First-principles data

| Compound | Symmetry | Functional | Unit cell dimension a [Å] | Unit-cell edge length c [Å] | ρ [g/cm3] | Average distance from each atom to its closest neighbor [Å] | Average distance from K to its 6 nearest neighbors [Å] |
|---|---|---|---|---|---|---|---|
| rhombohedral KCuCl2 | #166 | DFT (r2SCAN) | 4.774 | 21.49 | 2.038 | 2.352 | 3.133 |